crystal  space group  system  method  remark  result
(100)-oriented monoclinic ZnNa₂PH surface  P2₁/m  6.0 Å film  HISS  -  calculated smallest direct gap 1.614 eV
(001)-oriented monoclinic Ni₈PtCo₂ surface  C2/m  5.4 Å film  r²SCAN  -  net moment 0.99 μB per atom
(101)-oriented tetragonal SnInHf₄ surface  P4/mcc  4.3 Å film  PBEsol  -  density of states within about 0.2 eV of the Fermi level 1.359 states/eV per atom
Ag2SnSe3  Cmc21  -  PBEsol  without LO-TO splitting  top optical phonon 238 cm⁻¹
L10 VIr  P4/mmm  As substituting for V, 1 in 16  rev-vdW-DF2  -  density of states within about 0.4 eV of the Fermi level 0.965 states/eV per atom
rhombohedral LuH₂Br  R3̄m  free-standing 2D crystal, 2 layers  HSEsol  -  calculated smallest direct gap 2.604 eV
monoclinic Pb₂Ga₁₃As₁₂Sb₃  Cm  close pair  optB88-vdW  doubtful: it includes the strain energy of another functional's geometry  interaction energy of the pair (negative for attraction) -0.062 eV
(110)-oriented tetragonal RhMg₂ surface  I4/mmm  8.9 Å film  v2-sregTM  doubtful  density of states within about 0.2 eV of the Fermi level 0.469 states/eV per atom
orthorhombic Zn₂MnN₃  Cmc2₁  -  HISS  not the ground state  net moment 0.33 μB per atom
tetragonal Pb₅Sn₃S₂Se₄Te₂  I4/mmm  -  HSE06  doubtful  calculated band gap 0.68 eV
hexagonal CdRbCO₃F  P6̄c2  Na_Rb, 1 in 6  OFR2  doubtful: it includes the strain energy of another functional's geometry  substitution energy 0.68 eV
(100)-oriented monoclinic Pt₂IrB₂ surface  C2/m  12.1 Å film  HSE06  -  calculated band gap 0.00 eV
monoclinic PdPtSi  Cm  -  r²SCAN  -  density of states within about 0.4 eV of the Fermi level 0.189 states/eV per atom
monoclinic AsSeCl  C2/m  Cl_Se×, 36-atom cell, from the pure elements  PET-OMAD-S+D3(BJ) (machine-learned potential)  -  defect formation energy -0.13 eV
Ti15Te11Br  Cm  -  r²SCAN  -  density of states within about 0.4 eV of the Fermi level 0.806 states/eV per atom
CdBr2  P63mc  sheet, 1 layer  HSE06+D3  -  ionization potential 8.10 eV
monoclinic Zn₂Ba₄PNAs₂  Pm  -  PET-OMAD-S (machine-learned potential)  -  volume 28.0 Å³ per atom
ZrTaO4  P-1  Nb substituting for Zr, 1 in 6  r²SCAN  -  density of states within about 0.4 eV of the Fermi level 0.238 states/eV per atom
V4Cr2Mn3  P-3m1  (10-10) surface, 13.9 Å film  WC  doubtful: it includes the strain energy of another functional's geometry  surface energy 3.77 J/m²
WAs2  C2/m  (010) surface, 6.6 Å film  HSE06  doubtful: it includes the strain energy of another functional's geometry  surface energy 1.51 J/m²
(010)-oriented monoclinic Zn₂SiF₈ surface  C2/m  9.7 Å film  r²SCAN+D3(BJ)  -  ionization potential 8.92 eV
hexagonal Zn₄Sc₃Si₂  P6̄2m  -  HSE06  -  calculated band gap 0.00 eV
orthorhombic InB₃P₂As₂  Amm2  V_As×, 72-atom cell  PBEsol  -  density of states within about 0.4 eV of the Fermi level 0.146 states/eV per atom
ZrHf₂S₄Se₂  -  free-standing 2D crystal  N12-SX  -  electron affinity 4.76 eV